DFT results

Crystal & Symmetry & Case & Method & Remark & Result & experimental value \\
\hline
(110) Bi$_2$CaIn$_2$Sn surface & Pmc2$_1$ & 12.7 Å film & DFT (PBEsol) & - & mean distance to the nearest neighbour 3.083 Å; distance between the film's outermost nuclei 11.95 Å; shortest distance between two atoms 2.987 Å & - \\
AuGa$_2$Sc$_4$Zn & R$\bar{3}$m & neutral Sc vacancy (V$_{\mathrm{Sc}}$) (next to 3 Au, 4 Ga and 1 Zn), 32-atom cell, from the pure elements & DFT (PBEsol) & - & formation energy 1.96 eV & - \\
(10$\bar{1}$1) Ir$_3$Sn$_4$ surface & R$\bar{3}$m & 10.7 Å film & HSE06 hybrid DFT & doubtful: it includes the strain energy of another functional's geometry & surface energy 1.14 J/m² & - \\
(001) NbRh$_8$ surface & I4/mmm & 5.7 Å film & r2SCAN+rVV10 & - & density of states within about 0.2 eV of the Fermi level 1.554 states/eV per atom & - \\
Al$_5$As$_2$N$_3$ & C2 & - & DFT-LDA & - & hole mass (harmonic mean over directions) 1.182 m_e & - \\
GaN$_2$Ti$_3$ & P6$_3$/mmc & neutral Ga vacancy (V$_{\mathrm{Ga}}$), 48-atom cell & r2SCAN meta-GGA & - & mean outward shift of the defect site's first shell of neighbours -0.014 Å; largest shift of a host atom 0.069 Å & - \\
(110) Ga$_3$Ir$_2$Pd surface & P4/mmm & 10.3 Å film & HSE06 hybrid DFT & doubtful: it includes the strain energy of another functional's geometry & surface energy 1.54 J/m² & - \\
(11$\bar{2}$0) Hf$_2$N$_2$Zr surface & R3m & 9.6 Å film & r2SCAN meta-GGA & - & work function 3.43 eV & - \\
O$_7$PbTi$_3$ & P2$_1$/m & - & HSE06 hybrid DFT & - & computed widest gap near the Fermi level 3.409 eV; computed gap between filled and empty levels 3.409 eV & - \\
Cl$_4$K$_2$RbTl & P2/m & Br at the Cl position (Br$_{\mathrm{Cl}}$) (next to 3 K, 1 Rb and 2 Tl), 1 in 16 & r2SCAN meta-GGA & - & substitution energy 0.31 eV & - \\
AuIrTi$_4$ & P4/mmm & Pt at the Ir position (Pt$_{\mathrm{Ir}}$), 1 in 4 & optPBE-vdW & - & density of states within about 0.4 eV of the Fermi level 0.712 states/eV per atom & - \\
Fe6Co & R-3m & (0001) surface, 11.3 Å film & BEEF-vdW & - & computed band gap 0.00 eV & - \\
Y3Zn2Si4 & C2/m & (010) surface, 8.1 Å film & DFT (PBEsol) & - & density of states within about 0.2 eV of the Fermi level 0.445 states/eV per atom & - \\
(100) MgSc$_2$Sn$_2$ surface & P4/mbm & 7.4 Å film & DFT (PBEsol) & - & surface energy 1.21 J/m² & - \\
(001) CuGe$_4$Zr$_2$ surface & Cmcm & 9.4 Å film & r2SCAN meta-GGA & - & surface energy 1.58 J/m² & - \\
(010) Ba$_4$I$_4$Te surface & C2/m & 7.3 Å film & BEEF-vdW & - & density of states within about 0.2 eV of the Fermi level 0.829 states/eV per atom & - \\
(001) In$_2$Mg$_5$Sn$_2$ surface & C2/m & 18.5 Å film & HSE06 hybrid DFT & doubtful: it includes the strain energy of another functional's geometry & surface energy 0.59 J/m² & - \\
TaNbCN & P3m1 & (11-20) surface, 8.9 Å film & DFT (PBEsol) & - & surface energy 3.04 J/m² & - \\
CaIrO3 & Cmcm & - & DFT-LDA & - & density of states within about 0.4 eV of the Fermi level 0.527 states/eV per atom & - \\
L12 CrPt$_3$ & - & - & r2SCAN meta-GGA & - & magnetic moment 0.73 μB per atom & saturation moment per atom 0.545 μB (Cu3Au type, 0 K, ordered state) \\
Zr2TiSn2Se10 & P3m1 & neutral Sn-on-Zr antisite (site 1 of 2), 45-atom cell, from the pure elements & r2SCAN+D3(BJ) & - & formation energy 3.97 eV & - \\
Ga & - & (010) film, about 12 Å thick, with Al for the outermost Ga & optPBE-vdW & - & work function 4.39 eV & - \\
AlGa$_2$Sr & Pnma & - & r2SCAN meta-GGA & - & formation energy -0.49 eV per atom & - \\
MgCd4S3Se2 & R3m & - & DFT (PBEsol) & - & volume 25.6 Å³ per atom & - \\